First-principles data

PBE+D3(BJ) gives a 2D sheet of gallium(II) sulfide (GaS) (space group P6_3mc) (3-layer-thick film) a mean electron effective mass of 0.48 m_e.
PBE predicts that lithium sodium carbonate (NaLiCO3) (space group C2/m) has a mean electron effective mass of 0.71 m_e.
PBE predicts that Na3I2Cl (space group C2/c) has a mean electron effective mass of 0.31 m_e.
PBE+D3(BJ) gives sulfur (S) (space group P3_121) a mean electron effective mass of 1.29 m_e.
PBEsol predicts that CsKB6H6 (space group F-43m) has a mean electron effective mass of 0.86 m_e.
mBJ predicts that Zn3Cd5S4Se2Te2 (space group Cm) has a mean electron effective mass of 0.22 m_e.
PBE+D3(BJ) gives 4H-SnS2 (space group P63mc) a mean electron effective mass of 0.37 m_e.
LDA gives AlInGa2P3As (space group Pm) (remark: doubtful) a mean electron effective mass of 0.13 m_e.
PBEsol gives Cs6Cu2SO (space group P-3m1) a mean electron effective mass of 0.78 m_e.
r2SCAN predicts that Mg2Ge2C2SeS (space group Fmm2) has a mean electron effective mass of 0.36 m_e.
LDA gives B2CSe (space group R3m) (remark: doubtful) a mean electron effective mass of 0.50 m_e.
PBE+D4 gives a 2D sheet of BiSb3Se2Te4 (space group Cm) (2-layer-thick film) a mean electron effective mass of 0.09 m_e.
PBE predicts that MgCdZn2O4 (magnesium cadmium zinc oxide) (space group P2/m) has a mean electron effective mass of 0.19 m_e.
rev-vdW-DF2 gives CdMnCl4 (cadmium manganese chloride) (space group C2/m) (remark: doubtful) a mean electron effective mass of 2.08 m_e.
PBE+D3(BJ) gives a 2D sheet of bismuth telluroiodide (BiTeI) (space group P3m1) (1-layer) a mean electron effective mass of 0.19 m_e.
PBE gives Al6P5N (space group P31m) (remark: doubtful) a mean electron effective mass of 0.39 m_e.
PBEsol predicts that CsTlP2S6 (space group Imm2) has a mean electron effective mass of 0.74 m_e.
optB88-vdW predicts that a 2D sheet of CdGeBr2Cl4 has a mean electron effective mass of 3.94 m_e.
LDA gives Sc3GaN4 (scandium gallium nitride) (space group C2/m) a mean electron effective mass of 0.32 m_e.
PBE+D3 predicts that BiBr3 (space group P-31m) has a mean electron effective mass of 0.48 m_e.
PBEsol predicts that Cs3K3ZnSe4 (cesium potassium zinc selenide) (space group P6_3mc) has a mean electron effective mass of 0.26 m_e.
TASK gives HfSnSi2O8 (space group Immm) a mean electron effective mass of 0.41 m_e.
PBE+D3(BJ) gives zirconium molybdate (ZrMo2O8) (space group P-3m1) a mean electron effective mass of 0.84 m_e.
PBEsol predicts that ScInSi2O7 (space group C2) has a mean electron effective mass of 0.52 m_e.
r2SCAN gives Cd2Ag2AsPO8 (space group Amm2) a mean electron effective mass of 0.32 m_e.
PBE gives RbAgC2N2 (space group R-3) a mean electron effective mass of 0.93 m_e.
PBE+D3 gives Mg2ZnCd3O6 (space group Cm) a mean electron effective mass of 0.16 m_e.
r2SCAN+D3(BJ) predicts that a 2D sheet of In2TeSe (space group R3m) (2-layer-thick film) has a mean electron effective mass of 0.16 m_e.
PBE+D3(BJ) predicts that W3MoS2O6 (space group Cm) has a mean electron effective mass of 0.75 m_e.
LDA gives In2SeS (space group R3m) (remark: doubtful: the gap is so narrow that the bands may be inverted) a mean electron effective mass of 0.06 m_e.
r2SCAN predicts that K4ZnAsP (space group R3m) has a mean electron effective mass of 0.28 m_e.
PBEsol gives Na6AgAuO2 (sodium silver gold oxide) (space group Fm-3m) a mean electron effective mass of 0.20 m_e.